DFT results

With GFN1-xTB (tight binding), we obtain for In3PAs2 (C2) (C2 atomic arrangement with 56% mixed pairs) an E − E(C2 order, 50% unlike pairs) of -0.941 meV per atom. With DFT-r2SCAN, we obtain for Ti3MoAl8 (Imm2) (-3% biaxial strain in the (001) plane) a density of states N(E) averaged over approximately EF ± 0.4 eV of 0.465 states/eV per atom, an energy relative to the unstrained structure of 23.20 meV per atom and a mean biaxial stress (tension positive) of -8.290 GPa. With DFT-PBE, we obtain for W3Mo5 (P2/m) (remark: doubtful) a density of states N(E) averaged over approximately EF ± 0.2 eV of 0.523 states/eV per atom. Calculations on RbLiTa2O6 (R3m) with MACE-MPA-0 (machine-learned potential) yield a volume of 13.2 Å³ per atom.